Calculated properties

With ωB97M-V/SMD//B3LYP-D4, we obtain for the oxidation of the Si–H bond in the silicon cluster model SiH(SiH3)(OH)–H by peracetic acid in water (microsolvated by 3 additional H2O, c(etchant) = 1 mol/L, oxidation in multiple steps) (remark: this method missed its lab check) an electronic energy of the reactant complex relative to the separated reactants of -36.9 kJ/mol, an electronic energy of the first transition state relative to the separated reactants (Si-O forms and 2 H transfers) of 16.6 kJ/mol, an electronic energy of the first intermediate relative to the separated reactants (adduct) of 9.5 kJ/mol, an electronic energy of the second transition state relative to the separated reactants (2 H transfers) of 17.6 kJ/mol, an electronic energy of the second intermediate relative to the separated reactants (adduct) of -24.6 kJ/mol and an electronic energy of the third transition state relative to the separated reactants (H-O forms, Si-H breaks, O-O breaks and 3 H transfers) of 46.0 kJ/mol.

With optB88-vdW//rev-vdW-DF2, we obtain for the reaction Al(CH3CH(CH2)CH3)3Cl* → Al(CH3CH(CH2)CH3)2Cl* + CH3CH(CH2)CH3* on Al-terminated NiAl(100) (remark: the same calculation in rev-vdW-DF2 missed its lab check) an activation barrier from the adsorbed reactant of 0.33 eV.

Calculations on the surface reaction HCOOH_ads → HCO_ads + OH_ads on Ir(111) with a Cl precoverage of 7.8 × 10¹⁴ atoms/cm² (1.03 nm² of surface per periodic cell) with RPBE//rev-vdW-DF2 (remark: the layer rearranges into a higher form than its reference, and a lower one may exist; the search may have missed a lower arrangement of the layer; it binds differently on the clean surface) yield an energy of the transition state less that on the clean surface, both relative to the gas of 1.60 eV.

With r2SCAN ΔSCF on r2SCAN+rVV10 geometries, we obtain for a surface Zn atom (bonded to 4 O, and to O of the adsorbate; 1.1 Å below the adsorbate-free surface's top heavy atom; one of 4 alike) beside reacted HCOOH (split into OH (on Zn) and CHO (on O and Zn)) on hydroxylated (0001) slab of wurtzite ZnO (bridging OH: 5.6 nm⁻²) (coverage 0.92 × 10¹⁴ cm⁻²) (remark: the slab has an unscreened polarization field; the slab's own field lowers the top's lines by roughly 0.2 eV against the substrate's; other products may be lower) a core-level Zn 2p3/2 binding-energy shift (relative to the substrate's own line) of 0.13 eV and an initial-state part of the Zn 2p3/2 shift (relative to the substrate's own line) of -0.24 eV.

With r2SCAN, we obtain for an O atom (bonded to 3 Ga; 2.72 Å from the defect) at an O vacancy holding one H (charge -1; as H on metal; the missing O was bonded to 3 Ga; nearest metals Ga at 1.7 Å, Ga at 1.9 Å, Ga at 2.1 Å, Ga at 3.1 Å and Ga at 3.3 Å) in amorphous-phase Ga2O3 (remark: such values missed their lab check; a learned potential made the glass; metals trap two of the electrons; includes a lasting rearrangement of the glass) a quadrupole coupling C_Q of ¹⁷O of 5.62 MHz and a field-gradient asymmetry η of 0.51.

Calculations on Al-N bond breaking by OH⁻(aq) in AlN modeled as an Al(OH)2(H2O)-NH2 cluster (hydrolysis reaction, 3 additional explicit waters, etchant concentration 1 mol/L) with DLPNO-CCSD(T)/CBS//B3LYP-D4 plus ωB97M-V/SMD solvation (remark: this method missed its lab check; the change with temperature is unreliable; the metal has fewer neighbors than in many solids, so may react far more easily than its film; the metal may hold too few waters; ωB97M-V's barriers on metals are below measured ones) yield a log10 of the Eyring rate per bond in s⁻¹ (80 °C, 1 mol/L of etchant) of 12.8.

With HSE06 on r2SCAN geometries, we obtain for an O atom (bonded to 3 In and 1 Ga at 2.04 to 2.18 Å) in amorphous InGaO_x (In/Ga = 3/1) (quenched, defect-free, sample ID 7) (remark: such values missed their lab check; a learned potential made the glass) a quadrupole coupling C_Q of ¹⁷O of 1.19 MHz.

Calculations on a C atom (in CO; bonded to O, and to C and Si of the surface) of reacted CO (turned into C2H3O (with CH3 from the slab, on Si)) on OSiMe3- and OH-terminated amorphous SiO2 (2.1 and 2.1 per nm², respectively) (coverage 0.69 × 10¹⁴ cm⁻²) with r2SCAN ΔSCF on r2SCAN+rVV10 geometries (remark: its lab check passed, but had no case like this; one small patch, and a learned potential made the glass; the surface is metastable, as it has a lower form; other products may be lower; less sure, as electrons probably drifted into a level that the hole pulls down) yield a core-level C 1s binding energy (from the vacuum level of the adsorbate-free surface, calibrated to one measured line) of 291.59 eV.